Calculated properties

Formula  Symmetry  System  Functional  Remark  Result  lab value
NbWTe₄  -  freestanding sheet, uniaxial ΔL/L_0 = +2% along the in-plane direction orthogonal to a shortest lattice vector  WC  -  E<sub>vac</sub> − E<sub>F</sub> 5.04 eV  -
Fe<sub>2</sub>Ir<sub>4</sub>Pt<sub>3</sub>  C2/m  on the lattice of Fe2Ir4Ni3  r²SCAN  -  density of states within about 0.2 eV of the Fermi energy 0.836 states/eV per atom; spin polarization near the Fermi level 4.42 %; largest local magnetic moment (spin contribution) 2.809 μ_B  -
Ba<sub>4</sub>Hf<sub>3</sub>TiO<sub>11</sub>  P4mm  -  BEEF-vdW  -  density of states within about 0.4 eV of the Fermi energy 0.294 states/eV per atom  -
ZrTaW  Imma  -  PET-OMAD-S (machine-learned potential)  without LO-TO splitting  highest phonon wavenumber at q = 0 (without LO–TO splitting) 239 cm-1  -
HfGe<sub>3</sub>O<sub>8</sub>  P-1  P-1 order with 41% unlike pairs  HSE  -  calculated E<sub>g</sub> 4.58 eV  -
TaIrSi  Pnma  -  HSE  -  formation energy -1.00 eV per atom  -
sulfur  C2/c  +3% shear strain between [010] and [001]  HSE06+D3  -  ⟨d<sub>NN</sub>⟩ 1.970 Å; smallest first-neighbour distance of sulfur 1.970 Å; distance from sulfur to the furthest atom in its first coordination sphere 2.142 Å  -
HgCdSTe  R3m  -2% biaxial strain in the (0001) plane  HSE  -  calculated E<sub>g</sub> 0.00 eV  -
Pb<sub>3</sub>Nb<sub>2</sub>TiO<sub>9</sub>  P-3m1  -  HSE  -  formation energy -2.09 eV per atom  -
KBiHf<sub>2</sub>O<sub>6</sub>  R3  -  HSE  doubtful: two programs disagree under PBEsol  isotropic Poisson ratio (VRH) 0.198; longitudinal wave speed c<sub>L</sub> in a polycrystal 4.965 km s⁻¹  -
CaSiF6  R-3  -  HSE  doubtful: it relaxed to a cell whose proportions differ from the given one's by over 8%  formation energy -3.67 eV per atom  CaSiF6 (tetragonal): formation enthalpy -2824 kJ/mol (298.15 K)
CaAgAsS<sub>4</sub>  I-4  -  HSE  -  formation energy -0.67 eV per atom  -